First-principles data

Q: What does r2SCAN give for AlP (F-43m) with Be on 1.56% of the Al sites (3.8×10²⁰ cm⁻³) (periodic array of neutral dopants, at the undoped r2SCAN lattice, no spin-orbit coupling) (remark: not checked against measurements)?
A: The penetration of the Fermi level into the valence band of the impurity-free host with as many holes in a uniform negative background is 0.080 eV.

Task: estimate the LAK on r²SCAN geometries result for Mg-substituted GaP (F-43m, 1.56% Mg occupancy on the Ga site, 3.9×10²⁰ cm⁻³) (periodic neutral impurities, r2SCAN lattice of the undoped host, spin-orbit coupling neglected) (remark: not checked against measurements).
Answer: penetration of the Fermi level into the valence band of the impurity-free host with as many holes in a uniform negative background 0.131 eV

Task: estimate the TASK on r²SCAN geometries result for heavily zinc-doped GaP (F-43m, 1.5×10²¹ dopant atoms/cm³ on 6.25% of the gallium sites) (periodic neutral impurities, r2SCAN lattice of the undoped host, spin-orbit coupling neglected) (remark: not checked against measurements).
Answer: penetration of the Fermi level into the valence band of the impurity-free host with as many holes in a uniform negative background 0.353 eV

Q: What does r2SCAN give for GaAlAs2 (space group P-4m2) in which Cd replaces 3.12% of the Ga atoms (3.4×10²⁰ cm⁻³) (neutral dopants arranged periodically in an ordered alloy, fixed undoped r2SCAN cell, without spin-orbit interaction) (remark: not checked against measurements)?
A: The Fermi level depth below the valence band maximum (undoped host, rigid-band approximation, same hole concentration) is 0.122 eV and the Fermi-level density of states N(EF) for the same number of holes in rigid host bands is 4.7e+21 per eV per cm³.

Q: What does HSE06 on r²SCAN geometries give for 1.4×10²¹ cm⁻³ Zn-doped InAlP2 (P-4m2 host, Al-site dopant fraction 12.5%) (neutral dopants arranged periodically in an ordered alloy, fixed undoped r2SCAN cell, without spin-orbit interaction) (remark: not checked against measurements)?
A: The Fermi level depth below the valence band maximum (undoped host, rigid-band approximation, same hole concentration) is 0.306 eV and the Fermi-level density of states N(EF) for the same number of holes in rigid host bands is 9e+21 per eV per cm³.

Task: estimate the r2SCAN result for Si-substituted InSb (F-43m, 6.25% Si occupancy on the Sb site, 9.0×10²⁰ cm⁻³) (non-SOC calculation, ordered array of charge-neutral dopants, undoped r2SCAN+rVV10 cell parameters) (remark: not checked against measurements).
Answer: Fermi level depth below the valence band maximum (undoped host, rigid-band approximation, same hole concentration) 0.307 eV and Fermi-level density of states N(EF) for the same number of holes in rigid host bands 4.8e+21 per eV per cm³

Q: What does LAK on r²SCAN geometries give for Ge-substituted AlSb (F-43m, 3.12% Ge occupancy on the Sb site, 5.4×10²⁰ cm⁻³) (non-SOC calculation, ordered array of charge-neutral dopants, undoped r2SCAN+rVV10 cell parameters) (remark: not checked against measurements)?
A: The Fermi level depth below the valence band maximum (undoped host, rigid-band approximation, same hole concentration) is 0.180 eV and the Fermi-level density of states N(EF) for the same number of holes in rigid host bands is 4.5e+21 per eV per cm³.

Task: estimate the r2SCAN result for heavily tin-doped InAs (F-43m, 1.1×10²¹ dopant atoms/cm³ on 6.25% of the arsenic sites) (non-SOC calculation, ordered array of charge-neutral dopants, undoped r2SCAN+rVV10 cell parameters) (remark: not checked against measurements).
Answer: Fermi level depth below the valence band maximum (undoped host, rigid-band approximation, same hole concentration) 0.282 eV and Fermi-level density of states N(EF) for the same number of holes in rigid host bands 6.3e+21 per eV per cm³

Q: What does TASK on r²SCAN geometries give for heavily carbon-doped BAs (F-43m, 1.1×10²¹ dopant atoms/cm³ on 3.12% of the arsenic sites) (periodic neutral impurities, r2SCAN lattice of the undoped host, spin-orbit coupling neglected) (remark: not checked against measurements)?
A: The Fermi level depth below the valence band maximum (undoped host, rigid-band approximation, same hole concentration) is 0.440 eV and the Fermi-level density of states N(EF) for the same number of holes in rigid host bands is 4.2e+21 per eV per cm³.

Q: What does r2SCAN give for SiGe (F-43m) with V on 3.12% of the Ge sites (7.3×10²⁰ cm⁻³) (ordered alloy, periodic array of neutral dopants, at the undoped r2SCAN lattice, no spin-orbit coupling) (remark: not checked against measurements)?
A: The penetration of the Fermi level into the valence band of the impurity-free host with as many holes in a uniform negative background is 0.295 eV.

Q: What does r2SCAN give for InAlP2 (P-4m2) with Mg on 12.5% of the Al sites (1.4×10²¹ cm⁻³) (ordered alloy, periodic array of neutral dopants, at the undoped r2SCAN lattice, no spin-orbit coupling) (remark: not checked against measurements)?
A: The Fermi level depth below the valence band maximum (undoped host, rigid-band approximation, same hole concentration) is 0.297 eV and the Fermi-level density of states N(EF) for the same number of holes in rigid host bands is 9.4e+21 per eV per cm³.

Q: What does LAK on r²SCAN+rVV10 geometries give for 2H-MoSe2 (P63/mmc) containing 2.0×10²¹ cm⁻³ substitutional Sb_Se defects (6.25% of Se sites) (non-SOC calculation, bulk layered phase, ordered array of charge-neutral dopants, undoped lattice constants from r2SCAN+rVV10) (remark: not checked against measurements)?
A: The Fermi level depth below the valence band maximum (undoped host, rigid-band approximation, same hole concentration) is 0.464 eV and the Fermi-level density of states N(EF) for the same number of holes in rigid host bands is 1.3e+22 per eV per cm³.